Simulation summary

DFT-r2SCAN run on chalcopyrite MgSnP2 finished: net spin moment = 0.0 μB per atom
DFT-r2SCAN run on FeSb2 (space group Pnnm) finished: formation energy from the elements = 0.1 eV per atom; vs expt.: formation enthalpy = -15.1 kJ/mol (298 K)
DFT-r2SCAN run on tetragonal Sr9LaNi5O20 (space group I4) (remark: the magnetic order is undecided) finished: net spin moment = 0.0 μB per atom
DFT-r2SCAN run on orthorhombic VWCu2 (space group Ibam) finished: ρ = 11.46 g/cm3, signed distance to the hull of all other phases (positive above) = 26 meV per atom, E_coh = 5.12 eV per atom, D(EF) = 0.43 per eV per atom